Calculated properties

formula	symmetry	functional	remark	orientationally averaged effective hole mass (harmonic average) [m₀]
C3H9BrSn	P2_1/m	HLE17	doubtful	3.898